DFT results

ordered CrCoAl0.5Ga0.5 (Aem2, #39), superlattice with 2/2 periodicity / DFT (PBEsol) / mean interatomic distance between gallium and its 12 nearest neighbouring atoms 2.576 Å
ordered Hf0.5Ti0.5In0.5Al0.25Ga0.25 (Pmm2, #25), superlattice with 2/2 periodicity / DFT (r2SCAN) / mean interatomic distance between gallium and its 12 nearest neighbouring atoms 2.888 Å